{"compound": "the aqueous conversion of [Cd(C2H7O7P2)(H2O)4]⁺ (octahedral, singlet, ligand bound by 1 alcohol OH and 1 phosphoryl O, protonated at coordinated alcohol O and phosphoryl O ×3) to [Cd(C2H7O7P2)(H2O)3]⁺ (octahedral, singlet, ligand bound by 1 alcohol OH and 2 phosphoryl O, protonated at coordinated alcohol O and phosphoryl O ×3)", "system": "balanced by liquid water; ligand, in any protonation state: 1-hydroxyethane-1,1-diphosphonate", "method": "ωB97M-V/SMD//B3LYP-D4 with no outer waters", "remark": "not checked against measurements", "standard Gibbs energy change at 25 °C [kJ mol⁻¹]": -3.0}
{"compound": "the aqueous conversion of [Mg(C2H7O7P2)(H2O)4]⁺ (octahedral, singlet, ligand bound by 2 phosphoryl O, protonated at alcohol O and phosphoryl O ×3) to [Mg(C2H7O7P2)(H2O)5]⁺ (octahedral, singlet, ligand bound by 1 phosphoryl O, protonated at alcohol O and phosphoryl O ×3)", "system": "balanced by liquid water; ligand, in any protonation state: 1-hydroxyethane-1,1-diphosphonate", "method": "ωB97M-V/SMD//B3LYP-D4 with 12 explicit outer waters and a learned potential's vibrations", "remark": "not checked against measurements; unsure by about 10 kJ/mol", "standard Gibbs energy change at 25 °C [kJ mol⁻¹]": 21.0}
{"compound": "aqueous conversion of [Hf(H2PO4)2(H2O)6]²⁺ (dodecahedral, singlet, ligand bound by 2 phosphoryl O, protonated at phosphoryl O ×4) to [Hf(H2PO4)2(H2O)5]²⁺ (square antiprismatic, singlet, ligand bound by 3 phosphoryl O, protonated at phosphoryl O ×4)", "system": "balanced by liquid water; ligand, in any protonation state: phosphate", "method": "PBE0-D3(BJ)/SMD//B3LYP-D4 with no outer waters", "remark": "not checked against measurements", "standard Gibbs energy change at 25 °C [kJ mol⁻¹]": 1.1}
{"compound": "aqueous conversion of [Sn(HPO4)(OH)(H2O)]⁻ (distorted trigonal pyramidal, singlet, ligand bound by 1 phosphoryl O, protonated at phosphoryl O) to [Sn(H2PO4)(OH)2]⁻ (trigonal pyramidal, singlet, ligand bound by 1 phosphoryl O, protonated at phosphoryl O ×2)", "system": "balanced by liquid water; ligand, in any protonation state: phosphate", "method": "ωB97M-V/SMD//B3LYP-D4 with no outer waters", "remark": "not checked against measurements", "standard Gibbs energy change at 25 °C [kJ mol⁻¹]": -4.3}
{"compound": "aqueous conversion of [Ti(C3H2O4)(H2O)4]⁺ (octahedral, doublet, ligand bound by 2 carboxyl O) to [Ti(C3H3O4)(OH)(H2O)4]⁺ (octahedral, doublet, ligand bound by 1 carboxyl O, protonated at carboxyl O)", "system": "balanced by liquid water; ligand, in any protonation state: malonate", "method": "r2SCAN-D4/SMD//B3LYP-D4 with no outer waters", "remark": "not checked against measurements", "standard Gibbs energy change at 25 °C [kJ mol⁻¹]": 9.9}
{"compound": "aqueous conversion of [Zr(C6H5O7)(H2O)5]⁺ (square antiprismatic, singlet, ligand bound by 1 alcohol O and 2 carboxyl O, protonated at carboxyl O) to [Zr(C6H5O7)(H2O)4]⁺ (capped trigonal prismatic, singlet, ligand bound by 1 alcohol O and 2 carboxyl O, protonated at carboxyl O)", "system": "balanced by liquid water; ligand, in any protonation state: citrate", "method": "ωB97M-V/SMD//B3LYP-D4 with no outer waters", "remark": "not checked against measurements", "standard Gibbs energy change at 25 °C [kJ mol⁻¹]": 10.3}
{"compound": "the aqueous conversion of [In(H3SiO4)2(H2O)5]⁺ (pentagonal bipyramidal, singlet, ligand bound by 2 O, protonated at O ×6) to [In(H3SiO4)2(H2O)4]⁺ (octahedral, singlet, ligand bound by 2 O, protonated at O ×6)", "system": "balanced by liquid water; ligand, in any protonation state: silicate", "method": "ωB97M-V/SMD//B3LYP-D4 with 12 explicit outer waters and a learned potential's vibrations", "remark": "not checked against measurements; unsure by about 10 kJ/mol", "standard Gibbs energy change at 25 °C [kJ mol⁻¹]": 9.0}
{"compound": "aqueous conversion of [Bi(NO3)2(H2O)4]⁺ (distorted dodecahedral, singlet, ligand bound by 4 O) to [Bi(NO3)2(H2O)5]⁺ (dodecahedral, singlet, ligand bound by 3 O)", "system": "balanced by liquid water; ligand, in any protonation state: nitrate", "method": "ωB97M-V/SMD//B3LYP-D4 with no outer waters", "remark": "not checked against measurements", "standard Gibbs energy change at 25 °C [kJ mol⁻¹]": 5.1}
{"compound": "aqueous conversion of [Ba(NH3)(H2O)8]²⁺ (capped square antiprismatic, singlet) to [Ba(NH3)(H2O)6]²⁺ (capped trigonal prismatic, singlet)", "system": "balanced by liquid water", "method": "LC-ωPBE-D3(BJ)/SMD//B3LYP-D4 with no outer waters", "remark": "not checked against measurements", "standard Gibbs energy change at 25 °C [kJ mol⁻¹]": -5.6}
{"compound": "aqueous conversion of [Ru(C4H3O6)(OH)(H2O)2] (octahedral, triplet, ligand bound by 1 alcohol O and 2 carboxyl O, protonated at alcohol O) to [Ru(C4H4O6)(OH)2(H2O)] (trigonal bipyramidal, singlet, ligand bound by 1 alcohol O and 1 carboxyl O, protonated at alcohol O and carboxyl O)", "system": "balanced by liquid water; ligand, in any protonation state: L-tartrate", "method": "r2SCAN-D4/SMD//B3LYP-D4 with no outer waters", "remark": "not checked against measurements", "standard Gibbs energy change at 25 °C [kJ mol⁻¹]": 29.0}
{"compound": "aqueous conversion of [Ru(C2H7NO)(OH)(H2O)4]⁺ (octahedral, singlet, ligand bound by 1 amine N, protonated at alcohol O) to [Ru(C2H6NO)(H2O)4]⁺ (octahedral, singlet, ligand bound by 1 alcohol O and 1 amine N)", "system": "balanced by liquid water; ligand, in any protonation state: ethanolamine", "method": "LC-ωPBE-D3(BJ)/SMD//B3LYP-D4 with no outer waters", "remark": "not checked against measurements", "standard Gibbs energy change at 25 °C [kJ mol⁻¹]": -9.8}
{"compound": "aqueous conversion of [Ta(C7H4O3)(OH)3(H2O)] (distorted octahedral, singlet, ligand bound by 1 carboxyl O and 1 phenolic O) to [Ta(C7H5O3)(OH)4(H2O)] (octahedral, singlet, ligand bound by 1 carboxyl O, protonated at phenolic O)", "system": "balanced by liquid water; ligand, in any protonation state: salicylate", "method": "ωB97M-V/SMD//B3LYP-D4 with no outer waters", "remark": "not checked against measurements", "standard Gibbs energy change at 25 °C [kJ mol⁻¹]": 18.6}
{"compound": "aqueous conversion of [WF(OH)4(H2O)]⁻ (octahedral, triplet) to [WF(OH)4]⁻ (trigonal bipyramidal, triplet)", "system": "balanced by liquid water", "method": "r2SCAN-D4/SMD//B3LYP-D4 with no outer waters", "remark": "not checked against measurements", "standard Gibbs energy change at 25 °C [kJ mol⁻¹]": -1.5}
{"compound": "aqueous conversion of [Mg(NO3)(OH)(H2O)4] (octahedral, singlet, ligand bound by 1 O) to [Mg(NO3)(OH)(H2O)3] (octahedral, singlet, ligand bound by 2 O)", "system": "balanced by liquid water; ligand, in any protonation state: nitrate", "method": "r2SCAN-D4/SMD//B3LYP-D4 with no outer waters", "remark": "not checked against measurements", "standard Gibbs energy change at 25 °C [kJ mol⁻¹]": -1.5}
{"compound": "aqueous conversion of [Cu(NO3)3]²⁻ (distorted trigonal planar, singlet, ligand bound by 3 O) to [Cu(NO3)3(H2O)]²⁻ (tetrahedral, singlet, ligand bound by 3 O)", "system": "balanced by liquid water; ligand, in any protonation state: nitrate", "method": "PBE0-D3(BJ)/SMD//B3LYP-D4 with no outer waters", "remark": "not checked against measurements", "standard Gibbs energy change at 25 °C [kJ mol⁻¹]": 5.0}
{"compound": "aqueous conversion of [HfCl3(H2O)4]⁺ (pentagonal bipyramidal, singlet) to [HfCl3(H2O)3]⁺ (octahedral, singlet)", "system": "balanced by liquid water", "method": "LC-ωPBE-D3(BJ)/SMD//B3LYP-D4 with no outer waters", "remark": "not checked against measurements", "standard Gibbs energy change at 25 °C [kJ mol⁻¹]": 3.5}
{"compound": "aqueous conversion of [Mo(C4H3O6)(OH)(H2O)2] (octahedral, triplet, ligand bound by 1 alcohol O and 2 carboxyl O, protonated at alcohol O) to [MoO(C4H4O6)(H2O)3] (octahedral, singlet, ligand bound by 1 alcohol O and 1 carboxyl O, protonated at alcohol O and carboxyl O)", "system": "balanced by liquid water; ligand, in any protonation state: L-tartrate", "method": "r2SCAN-D4/SMD//B3LYP-D4 with no outer waters", "remark": "not checked against measurements", "standard Gibbs energy change at 25 °C [kJ mol⁻¹]": 48.4}
{"compound": "aqueous conversion of [Ce(CH3O3S)(H2O)8]²⁺ (tricapped trigonal prismatic, doublet, ligand bound by 1 sulfuryl O) to [Ce(CH3O3S)(H2O)7]²⁺ (tricapped trigonal prismatic, doublet, ligand bound by 2 sulfuryl O)", "system": "balanced by liquid water; ligand, in any protonation state: methanesulfonate", "method": "LC-ωPBE-D3(BJ)/SMD//B3LYP-D4 with no outer waters", "remark": "not checked against measurements", "standard Gibbs energy change at 25 °C [kJ mol⁻¹]": -6.3}
{"compound": "aqueous conversion of [Ag(C2O4)(OH)]²⁻ (linear, singlet, ligand bound by 1 carboxyl O) to [Ag(C2O4)(OH)]²⁻ (T-shaped, singlet, ligand bound by 2 carboxyl O)", "system": "ligand, in any protonation state: oxalate", "method": "PBE0-D3(BJ)/SMD//B3LYP-D4 with no outer waters", "remark": "not checked against measurements", "standard Gibbs energy change at 25 °C [kJ mol⁻¹]": 8.3}
{"compound": "the aqueous conversion of [Mg(C2O4)(OH)(H2O)3]⁻ (octahedral, singlet, ligand bound by 2 carboxyl O) to [Mg(C2O4)(OH)(H2O)]⁻ (tetrahedral, singlet, ligand bound by 2 carboxyl O)", "system": "balanced by liquid water; ligand, in any protonation state: oxalate", "method": "LC-ωPBE-D3(BJ)/SMD//B3LYP-D4 with no outer waters", "remark": "not checked against measurements", "standard Gibbs energy change at 25 °C [kJ mol⁻¹]": 4.8}
{"compound": "aqueous conversion of [Cd(C2H7NO)2(H2O)2]²⁺ (distorted octahedral, singlet, ligand bound by 2 alcohol OH and 2 amine N, protonated at coordinated alcohol O ×2) to [Cd(C2H7NO)2(H2O)3]²⁺ (octahedral, singlet, ligand bound by 1 alcohol OH and 2 amine N, protonated at alcohol O and coordinated alcohol O)", "system": "balanced by liquid water; ligand, in any protonation state: ethanolamine", "method": "PBE0-D3(BJ)/SMD//B3LYP-D4 with no outer waters", "remark": "not checked against measurements", "standard Gibbs energy change at 25 °C [kJ mol⁻¹]": 12.5}
{"compound": "aqueous conversion of [Fe(CH2N5)2(H2O)4] (octahedral, quintet, ligand bound by 2 ring N) to [Fe(CH2N5)(CH3N5)(OH)(H2O)2] (trigonal bipyramidal, quintet, ligand bound by 2 ring N, protonated at ring N)", "system": "balanced by liquid water; ligand, in any protonation state: 5-aminotetrazolate", "method": "r2SCAN-D4/SMD//B3LYP-D4 with no outer waters", "remark": "not checked against measurements", "standard Gibbs energy change at 25 °C [kJ mol⁻¹]": 3.3}
{"compound": "aqueous conversion of [WOCl2(OH)2(H2O)]⁻ (distorted octahedral, doublet) to [WOCl2(OH)2]⁻ (trigonal bipyramidal, doublet)", "system": "balanced by liquid water", "method": "ωB97M-V/SMD//B3LYP-D4 with no outer waters", "remark": "not checked against measurements", "standard Gibbs energy change at 25 °C [kJ mol⁻¹]": 3.3}
{"compound": "aqueous conversion of [Ge(C7H4O3)(OH)4]²⁻ (octahedral, singlet, ligand bound by 1 carboxyl O and 1 phenolic O) to [Ge(C7H4O3)(OH)4]²⁻ (trigonal bipyramidal, singlet, ligand bound by 1 phenolic O)", "system": "ligand, in any protonation state: salicylate", "method": "ωB97M-V/SMD//B3LYP-D4 with no outer waters", "remark": "not checked against measurements", "standard Gibbs energy change at 25 °C [kJ mol⁻¹]": 13.0}
{"compound": "the aqueous conversion of [Hf(C4H6NO4)(OH)3(H2O)2] (distorted octahedral, singlet, ligand bound by 1 carboxyl O, protonated at amine N) to [Hf(C4H5NO4)(OH)2(H2O)] (octahedral, singlet, ligand bound by 1 amine N and 2 carboxyl O)", "system": "balanced by liquid water; ligand, in any protonation state: L-aspartate", "method": "LC-ωPBE-D3(BJ)/SMD//B3LYP-D4 with no outer waters", "remark": "not checked against measurements", "standard Gibbs energy change at 25 °C [kJ mol⁻¹]": -16.1}
{"compound": "aqueous conversion of [Hg(C2H7NO)(OH)]⁺ (distorted T-shaped, singlet, ligand bound by 1 alcohol OH and 1 amine N, protonated at coordinated alcohol O) to [Hg(C2H7NO)(OH)(H2O)]⁺ (T-shaped, singlet, ligand bound by 1 amine N, protonated at alcohol O)", "system": "balanced by liquid water; ligand, in any protonation state: ethanolamine", "method": "r2SCAN-D4/SMD//B3LYP-D4 with no outer waters", "remark": "not checked against measurements", "standard Gibbs energy change at 25 °C [kJ mol⁻¹]": 9.6}
{"compound": "aqueous conversion of [CuF3(H2O)3] (octahedral, triplet) to [CuF3(H2O)2] (square pyramidal, singlet)", "system": "balanced by liquid water", "method": "PBE0-D3(BJ)/SMD//B3LYP-D4 with no outer waters", "remark": "not checked against measurements", "standard Gibbs energy change at 25 °C [kJ mol⁻¹]": 20.2}